Simulation summary

At the PET-OMAD-S (machine-learned potential) level, Ti₂NbRu₃ (P4/mmm, No. 123) shows a mean atomic volume of 14.5 Å³ per atom.